Calculated properties

MgSnO2 [P4mm, No. 99]
functional: PBEsol
remark: doubtful: it includes the strain energy of another functional's geometry
heat of formation: -1.80 eV/atom

AlInCo4Fe2 [R-3m, No. 166], +3.6% biaxial strain in (0001), no Poisson relaxation
functional: PBE
magnetic moment per atom: 1.28 μB/atom

Cd3STe2 [Cm, No. 8], P = 1 GPa
functional: r²SCAN
volume per atom: 31.1 Å3/atom

MnMg6LiO8 [P4/mmm, No. 123]
functional: LDA
magnetic moment per atom: 0.25 μB/atom

Hg3CdS2Se2 [P3m1, No. 156]
functional: PET-OMAD-S (machine-learned potential)
heat of formation: -0.29 eV/atom

Pb2Cs2Br5I [Cmmm, No. 65], (010) in-plane biaxial strain of +1.6%
functional: PBEsol
lattice parameter along the a axis: 11.95 Å
b: 12.14 Å
unit-cell edge length c: 5.943 Å
crystallographic density D_x: 4.645 g/cm3
mean nearest-neighbor separation: 3.153 Å
smallest first-neighbour distance of iodine: 3.117 Å

GaInO3 [R32, No. 155], (0001) in-plane biaxial strain of -2.4%
functional: PET-OMat-S (machine-learned potential)
strain energy: 14.73 meV/atom
mean biaxial stress (tension positive): -8.694 GPa

LiBS2 [I-42d]
functional: MACE-MPA-0 (machine-learned potential)
heat of formation: -0.82 eV/atom